Calculated properties

corundum (aluminum(III) oxide), point defect Ta_Al, charge 0, spin 1, about C3 symmetry, nucleus: Al with 6 O at 1.81 to 1.99 Å, 3.25 Å from the atom with the most spin, mean of 3 alike by DD-PBE0 on HSE06 geometries => ²⁷Al C_Q -3.62 MHz, spin density integrated over the atom's Voronoi cell 0.006 electrons